OH-terminated α-cristobalite SiO₂(101) with 4.9 single Si-OH groups per nm², gain peak (mostly the O-H stretch of hydrogen-bonded OH bonded to Si) in the infrared difference spectrum (after less before, reacting groups only, field normal to the surface, 20 cm-1 line width) of the step Hf-O-H* + Ti(OMe)4 → Hf-O-Ti(OMe)3* + MeOH (earlier: HfCl4 binds at O-H and loses Cl as HCl, then H2O replaces the grafted group's Cl with OH, releasing HCl (three times)), 1.6 nm² per periodic cell by r²SCAN+rVV10 (remark: not checked against measurements; the product may have lower forms) -> increase in infrared intensity per cell (equivalent single line of the same height) 390 km/mol